CuZn3Te4 in P-43m | PBEsol | bulk modulus: 53 GPa
Al5CoW in P4/mmm, No. 123 | HISS | volume: 14 Å³/atom